Task: estimate the transition-state theory on optB88-vdW//r2SCAN+rVV10 result for the reaction O-H* + Ru(EtCp)2 → O-Ru(EtCp)* + EtCpH (Ru(EtCp)2 = bis(ethylcyclopentadienyl)ruthenium) at a full inhibitor layer of (dimethylamino)dimethyl(3,3,3-trifluoropropyl)silane (bound by SiMe2(C2H4CF3)(NMe2) + H* → SiC5H10F3* + C2H7N; 0.7 per nm²) on amorphous SiO2 with a methylated surface, used as a model of SiOCH, having 2.8 Si-CH3 and 1.4 OH per square nanometer (lateral cell area 1.45 nm², under 10 Pa of gas) (remark: not checked against measurements; an unconfirmed saddle; includes a rearrangement of the surface; one patch of a glass that a learned potential made; the slab may have a lower form; with estimated vibrations).
Answer: log10 of the net rate per site in s⁻¹ at 150 °C, ignoring competing reactions -20.8, log10 of the net rate per site in s⁻¹ at 250 °C, ignoring competing reactions -16.0 and log10 of the net rate per site in s⁻¹ at 350 °C, ignoring competing reactions -13.1

Q: What does transition-state theory on ωB97M-V//r2SCAN+rVV10 give for the reaction Mo(CO)6 → Mo(CO)5* + CO at a full inhibitor layer of butyltrihydroxysilane (bound by Si(nBu)(OH)3 + NH2* → SiC4H11O3* + NH3; 3.4 per nm²) on amorphous Si3N4 with 4.3 NH2 and 4.3 NH per nm² (1.16 nm² cell, gas at 10 Pa) (remark: not checked against measurements; from a constrained structure, not a true saddle; its edge-sharing tetrahedra may be unusually reactive; one patch of a glass that a learned potential made; the final products' energy is unknown; the slab has a lower form; with estimated vibrations)?
A: The log10 of the net rate per site in s⁻¹ at 150 °C, ignoring competing reactions is -44.0, the log10 of the net rate per site in s⁻¹ at 250 °C, ignoring competing reactions is -35.6 and the log10 of the net rate per site in s⁻¹ at 350 °C, ignoring competing reactions is -30.0.